Computed values

Task: estimate the the study of adsorption in HSE06 (starting from r²SCAN's structures) result for the (001) facet of tetragonal ScSiSb (space group P4/nmm).
Answer: HSE06 adsorption energy of O -1.00 eV